- rhombohedral SnAs<sub>3</sub> in R-3m, rhombohedral: DFT-r2SCAN atomic volume 24.4 A^3/atom
- orthorhombic Ca<sub>3</sub>(PO<sub>4</sub>)<sub>2</sub> in Amm2, orthorhombic: DFT-r2SCAN hole effective mass along b 1.4 m_e, m*<sub>h</sub>,∥c 2.9 m_e, effective mass of holes in the a direction 39 m_e